Simulation summary

[r²SCAN] CaNb2S6 (C2/m), -1% uniaxial strain along [100]: volume per atom = 24.4 A^3/atom
[HSE] In2Al3NP4 (R3m): heat of formation = -0.42 eV per atom
[HSE] Cr2Co5Ni (I4/mmm): density of states N(E) averaged over approximately EF ± 0.2 eV = 0.161 states/eV per atom, spin polarization around the Fermi energy = 2.39 %, maximum spin magnetic moment on a single atom = 2.990 Bohr magnetons
[HSE12s] Zr4WC4 (I4/m): K0 = 223 GPa
[SevenNet-0 (machine-learned potential)] Ni2Ag2In5Bi (P3m1), -3% biaxial strain in the (0001) plane: volume per atom = 21.5 A^3/atom
[SevenNet-0 (machine-learned potential)] Mg2Hf7O16 (R-3): polycrystalline shear modulus in the Voigt-Reuss-Hill approximation = 72.80 GPa, Hill Young's modulus EH = 191.5 GPa, elastic tensor component C11 = 265.8 GPa, elastic tensor component C12 = 132.5 GPa, elastic tensor component C13 = 122.4 GPa, elastic tensor component C33 = 270.2 GPa
[r²SCAN+D3(BJ)] C8O4Se2 (Pnnm), at 0.5 GPa: computed direct gap Eg,dir = 1.387 eV
[GGA-PBEsol] CaGe2S3 (P-3m1): elastic tensor component C13 = 48.18 GPa, elastic tensor component C33 = 114.2 GPa, elastic tensor component C44 = 62.87 GPa, Poisson's ratio (Voigt–Reuss–Hill average) = 0.228, polycrystalline longitudinal sound velocity = 5.814 km/s, polycrystalline transverse sound velocity = 3.453 km/s
[r²SCAN] Li2CaGeSe4 (I-42m): elastic tensor component C33 = 46.80 GPa, elastic tensor component C44 = 20.99 GPa, Poisson's ratio (Voigt–Reuss–Hill average) = 0.295, polycrystalline longitudinal sound velocity = 3.944 km/s, polycrystalline transverse sound velocity = 2.126 km/s, Debye temperature (elastic) = 247.9 K
[AM05] Li4OBr2 (I4/mmm): hole conductivity effective mass (directional harmonic mean) = 1.721 m_e
[r²SCAN] HfMn2AsP (P4/nmm) (remark: doubtful: the cells may be in different spin or electronic states, so their differences needn't come from the stated change): volume per atom = 14.4 A^3/atom
[r²SCAN] ordered Sr0.5Ca0.5N2 (C2): density of states N(E) averaged over approximately EF ± 0.2 eV = 0.434 states/eV per atom